Computed values

With r²SCAN, we obtain for the fcc Rh Σ3(111)[1-10] symmetric tilt GB (coherent twin) with Si solute (substituting for Rh, 5.33 solute atoms per nm²) a shortest Si–Rh interatomic distance of 2.62 Å, a Bader-analysis charge state of the silicon solute (negative = electrons gained) of 0.65 e and a change in grain boundary normal expansion with respect to the clean boundary of -0.08 Å.

Calculations on Cl-atom loss on electron ionization of gaseous RuCl2Br (products: RuClBr⁺ + Cl + 2 e⁻) with B2GP-PLYP-D3(BJ)//ωB97X-D3(BJ) (remark: not checked against measurements) yield a thermochemical threshold at 0 K of 11.95 eV.